Computed values

- Zr6Ru7Al16 (Fm-3m): DFT-r2SCAN ΔH<sub>f</sub> -0.7 eV/atom